Relaxed structures from a DFT study of Si on Al's site at the Al core of the 30° Shockley partial in AlAs (F-43m)

They can include metastable forms and reference structures, such as a clean host or a free molecule. Learned potentials proposed many of the starting structures, and made any amorphous part.

The defect in the dipole's cell (Al287As288Si, charge -1), relaxed in r2SCAN:
576
Lattice="21.4726 -19.6914 0.9582 20.3661 19.6914 -0.876 0 0 16.0645" pbc="T T T"
As 12.51 9.408 -0.38
Al 14.843 10.226 -0.259
Al 28.775 10.245 -0.304
As 17.215 6.136 -0.21
As 24.188 6.137 -0.175
Al 19.537 6.95 -0.174
Al 26.496 6.957 -0.226
As 19.514 9.409 -0.185
As 26.47 9.408 -0.228
Al 21.835 10.228 -0.177
As 14.868 12.697 -0.233
Al 17.204 13.506 -0.151
Al 24.158 13.509 -0.164
Al 24.254 3.683 -0.119
As 21.84 12.686 -0.137
As 17.258 15.968 -0.059
As 24.182 15.965 -0.082
Al 22.089 0.403 0.024
Al 19.592 16.803 -0.032
Al 26.912 -2.86 0.222
Al 13.013 -2.92 0.26
As 29.344 -6.951 0.381
As 31.7 -3.597 0.373
Al 10.756 -6.305 0.467
Al 31.672 -6.091 0.472
As 10.78 -3.901 0.473
As 8.408 -7.01 0.606
Al 6.127 -2.885 0.739
Al 34.053 -2.821 0.836
As 6.177 -0.422 0.945
Al 3.927 0.429 0.994
As 41.207 -0.423 1.072
Al 38.924 0.415 1.133
As 4.232 2.88 1.224
As 34.208 -0.379 1.252
Al 6.611 3.646 1.305
As 6.657 6.123 1.386
Al 34.543 3.763 1.5
As 34.588 6.205 1.533
Al 9.003 6.915 1.548
As 32.24 3.015 1.648
Al 11.344 10.255 1.605
As 11.439 2.799 1.655
As 13.705 6.129 1.701
Al 29.962 6.994 1.654
As 29.948 9.436 1.676
As 9.601 -0.634 1.78
Al 13.758 3.661 1.773
Al 27.718 3.688 1.836
As 20.711 6.136 1.84
As 27.666 6.143 1.771
Al 16.032 6.949 1.784
Al 23.025 6.954 1.834
As 16.019 9.415 1.762
As 22.997 9.41 1.826
Al 18.347 10.228 1.821
Al 25.313 10.23 1.789
As 25.31 12.681 1.825
As 30.09 -0.431 1.917
As 18.465 2.863 1.882
As 25.421 2.859 1.891
Al 20.776 3.679 1.897
As 18.36 12.69 1.859
Al 20.686 13.51 1.879
Al 23.048 16.806 1.945
As 23.271 -0.42 2.037
Al 11.803 0.368 2.006
Al 18.628 0.408 2.03
Al 25.575 0.405 1.998
As 20.726 15.969 1.966
As 16.344 -0.422 2.051
As 18.74 -16.816 2.218
Al 21.062 -15.983 2.182
As 21.087 -3.69 2.181
Al 16.449 -2.877 2.191
Al 23.401 -2.875 2.181
As 21.137 -13.523 2.253
Al 16.532 -12.683 2.319
Al 23.465 -12.705 2.264
As 16.535 -10.232 2.342
As 23.49 -10.243 2.285
Al 18.849 -9.417 2.291
Al 25.821 -9.436 2.332
As 18.828 -6.962 2.272
As 25.813 -6.972 2.297
Al 14.195 -6.172 2.336
Al 21.143 -6.147 2.251
As 14.163 -3.721 2.274
As 28.1 -3.691 2.269
Al 30.419 -2.837 2.307
Al 32.214 0.667 2.323
Al 28.141 -6.154 2.366
Al 9.597 -3.022 2.428
As 30.495 -10.288 2.463
Al 11.91 -9.478 2.457
As 11.909 -7.049 2.472
As 32.838 -6.95 2.511
Al 7.256 -6.187 2.632
Al 35.181 -6.165 2.73
As 7.266 -3.743 2.703
As 35.237 -3.701 2.824
Al 37.591 -2.888 2.922
Al 7.551 0.332 2.908
As 2.766 -0.421 2.969
Al 0.496 0.422 3.03
As 37.802 -0.433 3.137
Al 35.511 0.374 3.247
As 7.83 2.787 3.299
As 35.659 2.855 3.46
Al 10.2 3.57 3.612
As 10.182 6.066 3.582
Al 33.432 7.019 3.559
As 12.513 9.414 3.636
Al 31.14 3.833 3.686
As 31.106 6.262 3.67
Al 12.508 6.932 3.687
Al 28.786 10.245 3.703
As 14.96 2.858 3.818
As 28.889 2.862 3.827
As 17.216 6.14 3.806
As 24.194 6.137 3.839
Al 19.538 6.952 3.842
Al 26.504 6.965 3.785
As 19.517 9.412 3.83
As 26.476 9.416 3.785
Al 14.846 10.23 3.762
Al 21.838 10.231 3.838
As 14.868 12.7 3.793
Al 24.164 13.516 3.846
As 21.948 2.858 3.916
Al 17.276 3.679 3.871
Al 24.253 3.68 3.893
As 21.845 12.689 3.875
Al 17.204 13.51 3.872
As 24.2 15.971 3.92
As 26.695 -0.423 4.042
Al 15.153 0.402 4.028
Al 22.089 0.403 4.033
Al 28.991 0.386 3.962
As 17.257 15.972 3.973
Al 19.593 16.805 3.994
As 12.878 -0.437 4.083
As 19.787 -0.414 4.056
As 22.206 -16.81 4.18
Al 17.596 -15.991 4.245
Al 24.549 -15.985 4.193
As 17.604 -3.688 4.214
As 24.579 -3.698 4.211
Al 19.908 -2.87 4.177
Al 26.897 -2.871 4.244
As 17.67 -13.529 4.31
As 24.624 -13.522 4.27
Al 19.987 -12.705 4.272
Al 26.969 -12.73 4.341
As 26.997 -10.256 4.35
As 20.004 -10.244 4.295
Al 22.325 -9.428 4.291
As 15.351 -6.963 4.349
As 22.311 -6.968 4.267
Al 24.633 -6.156 4.291
Al 17.659 -6.143 4.28
Al 12.98 -2.893 4.264
Al 15.374 -9.413 4.36
Al 29.332 -9.439 4.449
As 29.345 -6.956 4.396
As 31.703 -3.593 4.38
As 13.065 -10.232 4.467
Al 10.735 -6.207 4.467
Al 31.672 -6.088 4.486
As 10.717 -3.777 4.456
As 8.415 -7.003 4.615
Al 6.149 -2.868 4.744
Al 34.078 -2.856 4.837
As 6.231 -0.409 4.872
Al 32.274 0.669 4.909
Al 3.967 0.422 4.958
As 41.205 -0.422 5.125
Al 38.913 0.411 5.189
As 4.247 2.876 5.225
As 34.403 -0.446 5.285
Al 6.631 3.63 5.3
As 6.664 6.113 5.388
Al 34.564 3.763 5.486
As 34.597 6.206 5.539
Al 9.007 6.915 5.559
Al 11.344 10.255 5.621
As 9.455 -0.554 5.745
As 11.434 2.806 5.682
As 32.278 2.999 5.665
As 13.705 6.132 5.719
Al 29.954 7.029 5.697
As 29.942 9.47 5.71
Al 13.746 3.663 5.795
Al 27.712 3.698 5.817
As 27.663 6.155 5.788
Al 16.033 6.949 5.801
Al 23.026 6.955 5.846
As 16.023 9.414 5.779
As 22.999 9.411 5.841
Al 18.352 10.227 5.836
Al 25.314 10.234 5.803
As 25.31 12.686 5.839
As 18.458 2.863 5.9
As 25.415 2.862 5.906
Al 20.772 3.677 5.914
As 20.711 6.135 5.856
As 18.372 12.688 5.873
Al 20.698 13.513 5.894
As 30.27 -0.367 5.964
Al 18.596 0.407 6.045
Al 25.535 0.406 6.031
As 20.753 15.972 5.979
Al 23.081 16.811 5.956
As 16.293 -0.411 6.076
As 23.243 -0.423 6.061
Al 11.634 0.354 6.056
As 18.738 -16.818 6.237
Al 21.062 -15.988 6.2
As 21.08 -3.692 6.197
Al 16.42 -2.866 6.21
Al 23.392 -2.877 6.198
As 21.14 -13.526 6.271
Al 16.537 -12.68 6.33
Al 23.468 -12.706 6.281
As 23.494 -10.243 6.301
Al 18.85 -9.416 6.307
Al 25.825 -9.432 6.344
As 18.826 -6.961 6.287
As 25.822 -6.966 6.311
Al 21.14 -6.148 6.267
As 14.122 -3.688 6.296
As 28.122 -3.674 6.28
Al 30.444 -2.801 6.313
As 16.537 -10.229 6.356
Al 14.174 -6.14 6.356
Al 28.151 -6.142 6.378
Al 9.545 -2.855 6.443
As 30.496 -10.289 6.478
Al 11.89 -9.408 6.48
As 11.868 -6.961 6.497
As 32.836 -6.95 6.528
Al 7.255 -6.177 6.64
As 7.265 -3.74 6.711
Al 35.177 -6.163 6.757
As 35.221 -3.697 6.866
Al 37.576 -2.882 6.949
Al 7.545 0.371 6.879
As 2.856 -0.417 6.982
Al 0.568 0.416 7.046
As 37.742 -0.421 7.196
Al 35.45 0.443 7.323
As 7.808 2.82 7.324
As 35.659 2.896 7.482
Al 10.181 3.583 7.622
As 10.179 6.076 7.601
Al 33.43 7.013 7.558
Al 31.117 3.758 7.675
As 31.118 6.207 7.68
Al 12.507 6.931 7.705
As 12.515 9.414 7.652
Al 28.779 10.277 7.726
As 14.947 2.857 7.838
As 28.851 2.89 7.834
As 17.213 6.137 7.824
Al 26.499 6.97 7.8
As 19.519 9.411 7.847
As 26.475 9.425 7.803
Al 14.849 10.226 7.778
As 14.877 12.694 7.807
Al 29.03 0.444 7.912
As 21.947 2.86 7.933
Al 17.267 3.675 7.89
Al 24.252 3.685 7.907
As 24.191 6.142 7.856
Al 19.536 6.951 7.858
Al 21.841 10.233 7.854
As 21.852 12.692 7.893
Al 17.213 13.505 7.884
Al 24.173 13.521 7.865
As 24.217 15.978 7.945
As 26.737 -0.414 8.034
As 17.275 15.967 7.976
Al 19.612 16.802 8.003
As 12.783 -0.419 8.133
As 19.773 -0.417 8.063
Al 15.084 0.402 8.065
Al 22.072 0.403 8.05
As 22.225 -16.812 8.19
Al 24.565 -15.992 8.198
As 17.593 -3.69 8.221
As 24.585 -3.694 8.222
Al 19.899 -2.872 8.19
Al 26.904 -2.867 8.248
Al 17.609 -15.984 8.264
As 17.674 -13.524 8.324
As 24.631 -13.527 8.284
Al 19.991 -12.703 8.287
Al 26.973 -12.728 8.343
As 20.009 -10.243 8.309
Al 22.329 -9.426 8.306
As 22.315 -6.966 8.28
Al 24.637 -6.154 8.303
Al 17.652 -6.144 8.291
Al 12.936 -2.866 8.3
As 26.998 -10.255 8.36
Al 15.369 -9.414 8.369
As 15.343 -6.963 8.355
As 29.342 -6.958 8.411
As 31.686 -3.601 8.399
As 13.057 -10.231 8.463
Al 29.333 -9.44 8.463
Al 10.695 -6.103 8.508
Al 31.669 -6.093 8.503
As 10.634 -3.646 8.514
As 8.402 -6.973 8.638
Al 6.177 -2.879 8.762
Al 34.036 -2.833 8.866
As 6.357 -0.421 8.9
Al 4.063 0.413 8.988
As 41.246 -0.426 9.122
Al 38.959 0.412 9.18
As 4.253 2.876 9.243
As 34.19 -0.379 9.299
Al 6.614 3.674 9.31
As 6.659 6.145 9.404
Al 34.556 3.762 9.514
As 34.589 6.204 9.547
Al 9.006 6.924 9.579
Al 11.348 10.254 9.637
As 11.402 2.792 9.697
As 32.244 3.022 9.693
As 13.697 6.119 9.738
Al 29.953 7.025 9.689
As 29.941 9.466 9.713
Al 13.727 3.646 9.814
Al 27.706 3.704 9.849
As 27.661 6.159 9.803
Al 16.026 6.942 9.818
As 16.021 9.409 9.797
Al 25.313 10.238 9.821
As 18.456 2.861 9.916
As 25.414 2.864 9.921
Al 20.769 3.678 9.929
As 20.708 6.136 9.872
Al 23.023 6.957 9.864
As 22.998 9.413 9.858
Al 18.35 10.225 9.853
As 18.371 12.688 9.891
As 25.312 12.69 9.862
Al 20.698 13.513 9.91
As 30.082 -0.43 9.968
Al 25.557 0.408 10.027
As 20.753 15.973 9.998
Al 23.082 16.813 9.975
As 16.298 -0.418 10.073
As 23.26 -0.421 10.063
Al 18.594 0.405 10.052
As 18.759 -16.818 10.247
Al 21.081 -15.988 10.211
As 21.084 -3.692 10.206
Al 16.415 -2.871 10.22
Al 23.397 -2.876 10.21
Al 11.591 0.349 10.165
As 21.146 -13.527 10.285
Al 16.535 -12.683 10.342
Al 23.473 -12.708 10.294
As 23.494 -10.246 10.317
Al 18.85 -9.418 10.318
As 18.827 -6.963 10.296
As 25.814 -6.974 10.327
Al 21.142 -6.148 10.28
As 14.118 -3.698 10.3
As 28.095 -3.693 10.298
Al 30.414 -2.846 10.334
Al 32.193 0.676 10.328
As 16.536 -10.232 10.364
Al 25.824 -9.438 10.358
Al 28.141 -6.157 10.394
Al 14.174 -6.147 10.366
As 30.497 -10.281 10.497
Al 11.889 -9.411 10.476
As 11.865 -6.963 10.486
As 32.842 -6.951 10.541
Al 9.562 -2.846 10.635
Al 7.257 -6.169 10.672
Al 35.184 -6.164 10.763
As 7.272 -3.729 10.754
As 35.238 -3.693 10.855
Al 37.6 -2.898 10.951
As 2.87 -0.413 10.987
Al 7.49 0.401 10.968
Al 0.573 0.415 11.057
As 37.802 -0.441 11.175
As 9.648 -0.525 11.279
Al 35.524 0.388 11.257
As 7.768 2.854 11.333
As 35.682 2.858 11.473
Al 10.153 3.572 11.635
As 10.173 6.069 11.62
Al 33.435 7.016 11.566
Al 31.11 3.852 11.691
As 31.104 6.272 11.702
Al 12.501 6.924 11.722
As 12.512 9.409 11.67
Al 28.78 10.252 11.742
As 17.212 6.134 11.84
Al 26.496 6.969 11.816
As 26.471 9.42 11.819
Al 14.845 10.226 11.794
As 14.871 12.698 11.823
As 14.951 2.843 11.853
As 21.945 2.858 11.946
As 28.869 2.88 11.851
Al 17.267 3.674 11.906
Al 24.246 3.684 11.922
As 24.189 6.139 11.87
Al 19.535 6.949 11.874
As 19.516 9.409 11.863
Al 21.837 10.23 11.871
As 21.847 12.688 11.91
Al 17.209 13.506 11.902
Al 24.166 13.516 11.884
Al 28.955 0.412 11.969
As 17.265 15.968 12.001
As 24.203 15.974 11.969
Al 19.602 16.804 12.019
As 19.79 -0.418 12.064
As 26.681 -0.423 12.076
Al 15.167 0.389 12.097
Al 22.086 0.403 12.055
As 22.225 -16.813 12.211
Al 24.565 -15.992 12.217
As 17.603 -3.695 12.225
As 24.581 -3.698 12.241
Al 19.907 -2.873 12.2
As 12.896 -0.444 12.168
Al 17.622 -15.987 12.269
As 17.673 -13.527 12.336
As 24.631 -13.527 12.301
Al 19.992 -12.704 12.3
As 20.007 -10.244 12.324
Al 22.329 -9.427 12.321
As 22.313 -6.967 12.296
Al 24.636 -6.157 12.322
Al 17.659 -6.148 12.301
Al 12.978 -2.892 12.332
Al 26.899 -2.871 12.273
Al 26.97 -12.719 12.365
As 26.998 -10.247 12.381
Al 15.375 -9.42 12.379
As 15.352 -6.972 12.359
As 29.345 -6.951 12.428
As 31.7 -3.606 12.402
As 13.064 -10.237 12.459
Al 29.333 -9.435 12.483
Al 10.733 -6.207 12.547
Al 31.676 -6.103 12.517
As 10.709 -3.779 12.581
As 8.41 -6.999 12.657
Al 6.155 -2.876 12.786
Al 34.055 -2.86 12.854
Si 32.253 0.69 12.884
As 6.272 -0.412 12.954
Al 4 0.42 13.035
As 41.221 -0.421 13.13
Al 38.928 0.417 13.208
As 34.318 -0.393 13.302
As 4.238 2.88 13.271
Al 6.598 3.678 13.335
As 6.654 6.146 13.429
Al 34.592 3.742 13.497
As 32.279 2.95 13.647
As 34.583 6.186 13.554
Al 9.003 6.922 13.595
As 11.384 2.757 13.707
Al 29.945 7.021 13.729
As 29.941 9.456 13.739
Al 11.346 10.255 13.654
Al 13.722 3.622 13.825
Al 27.697 3.702 13.85
As 13.689 6.101 13.752
As 27.655 6.154 13.818
Al 16.019 6.933 13.833
As 16.015 9.401 13.811
Al 25.309 10.225 13.839
As 30.316 -0.336 13.932
As 18.467 2.862 13.929
As 25.406 2.863 13.936
Al 20.777 3.679 13.946
As 20.71 6.136 13.888
Al 23.024 6.953 13.88
As 22.994 9.407 13.875
Al 18.345 10.219 13.868
As 18.365 12.681 13.906
As 25.301 12.674 13.879
Al 20.69 13.507 13.926
As 20.738 15.967 14.013
Al 23.061 16.808 13.993
As 16.375 -0.429 14.092
As 23.237 -0.425 14.087
Al 11.596 0.31 14.137
Al 18.65 0.408 14.071
Al 25.525 0.408 14.065
Al 21.073 -15.985 14.229
As 21.081 -3.694 14.222
Al 16.453 -2.883 14.237
Al 23.393 -2.879 14.228
As 18.747 -16.813 14.269
As 21.143 -13.523 14.302
Al 23.473 -12.703 14.31
As 23.498 -10.238 14.333
Al 18.846 -9.422 14.334
As 18.824 -6.967 14.312
As 25.832 -6.954 14.345
Al 21.139 -6.151 14.296
As 14.166 -3.729 14.315
As 28.143 -3.644 14.313
Al 30.485 -2.806 14.349
Al 16.531 -12.693 14.356
As 16.531 -10.24 14.379
Al 25.83 -9.425 14.38
Al 14.199 -6.177 14.383
Al 28.163 -6.125 14.412
As 30.496 -10.283 14.514
Al 11.909 -9.478 14.495
As 11.912 -7.053 14.503
As 32.839 -6.949 14.561
Al 9.562 -3.025 14.644
Al 7.247 -6.203 14.684
Al 35.178 -6.153 14.778
As 7.239 -3.764 14.77
As 35.219 -3.677 14.88
Al 37.578 -2.88 14.97
As 2.816 -0.418 15.013
Al 7.344 0.404 15.033
Al 0.539 0.42 15.069
As 37.717 -0.414 15.19
As 9.534 -0.627 15.26
Al 35.43 0.464 15.367
As 7.771 2.837 15.352
As 35.653 2.912 15.519
As 10.172 6.063 15.633
Al 33.438 6.982 15.594
Al 10.168 3.567 15.654
Al 31.116 3.725 15.713
As 31.125 6.175 15.688
Al 12.502 6.923 15.734
As 14.963 2.846 15.862
As 28.845 2.889 15.859
Al 17.277 3.677 15.917
As 26.754 -0.409 16.048
Al 29.054 0.455 15.953
As 21.951 2.858 15.966
As 12.96 -0.465 16.095
As 19.797 -0.419 16.102
Al 15.212 0.395 16.073
As 22.214 -16.81 16.23
Al 24.553 -15.985 16.241
Al 19.915 -2.874 16.223
Al 17.609 -15.978 16.295
As 24.626 -13.522 16.319
Al 19.988 -12.699 16.317
As 20.005 -10.239 16.341
Al 22.328 -9.423 16.337
As 22.315 -6.962 16.312
Al 17.664 -6.154 16.324
Al 24.639 -6.15 16.337
As 17.614 -3.7 16.255
As 24.591 -3.688 16.254
As 17.668 -13.519 16.356
Al 26.968 -12.725 16.392
As 26.997 -10.252 16.401
Al 15.375 -9.434 16.402
As 15.359 -6.984 16.388
As 13.068 -10.27 16.492
Al 29.332 -9.435 16.498
